formula & symmetry & system & expt. & method & remark & result \\
\hline
orthorhombic ZrMoSiGe & Pmmm & at 6 GPa & - & rev-vdW-DF2 & - & mean atomic volume 16.2 Å³ per atom \\
tetragonal NiSi$_2$ & I4/mcm & +0.8% biaxial strain in the (001) plane & - & PBEsol & - & (001) out-of-plane strain -0.456 % \\
tetragonal Ga$_5$AsSb$_4$ & P4/mmm & - & - & PBE+D3 & doubtful & electronic density of states near the Fermi level (within about 0.2 eV) 0.443 states/eV per atom \\
NaLiBi2O6 & R3 & - & - & PBE & - & calculated energy band gap 0.72 eV \\
orthorhombic HgZn$_4$Se$_4$Te & Imm2 & -1.2% biaxial strain in the (001) plane & - & PBE & - & longest center-to-vertex distance in the Te coordination polyhedron 2.632 angstrom; (001) out-of-plane strain 1.413 % \\
Hf2ZrSiO8 & P2 & - & - & PBE & - & crystal density 6.510 g/cm3; average nearest-neighbor distance ⟨d$_{NN}$⟩ 1.927 angstrom; a-axis length 5.487 angstrom; lattice parameter b 5.515 angstrom; c 5.775 angstrom; conventional unit cell angle β 118.1 deg \\
NbSi5C3Ge3 & P3m1 & +3.6% biaxial strain in the (0001) plane & - & PBEsol & - & electronic density of states near the Fermi level (within about 0.4 eV) 0.272 states/eV per atom \\
hexagonal CdS & P6$_3$mc & +0.5% biaxial strain in the (10-10) plane & unstrained CdS (wurtzite, zincblende): hole mass 0.8 m_e (300 K) & LDA & - & harmonic average of the effective mass of holes over crystal directions 0.258 mₑ; strain energy 0.323 meV per atom; mean in-plane stress (negative in compression) 0.424 GPa \\
hexagonal MgPb$_3$ & P-6m2 & - & - & PET-OMat-S (machine-learned potential) & - & mean atomic volume 29.9 Å³ per atom \\
hexagonal WMoSe$_2$Te$_2$ & P-6m2 & - & - & SCAN & doubtful & harmonic average of the effective mass of holes over crystal directions 0.556 mₑ \\
BiIn$_2$SbTe$_6$ & - & free-standing 2D crystal, +1% uniaxial strain along a shortest lattice vector & - & SCAN & - & electron affinity χ 5.29 eV \\
Ru3Ir & Imm2 & +0.8% biaxial strain in the (100) plane & - & CHGNet 0.3.0 (machine-learned potential) & - & mean atomic volume 14.2 Å³ per atom \\